Simulation summary

PBEsol predicts that MgRuGa (Pmmm) has a mean atomic volume of 17.9 A^3/atom.

r2SCAN+D3(BJ)-ATM predicts that Ti$_{2}$Rh (I4/mmm) (+1% biaxial strain parallel to (100)) has a mean atomic volume of 15.3 A^3/atom.

PBEsol gives Ta2WCN2 (Amm2, no. 38) a mean atomic volume of 10.5 A^3/atom.

PBEsol predicts that Ca4Au4As3P (Fmm2) has a mean atomic volume of 21.8 A^3/atom.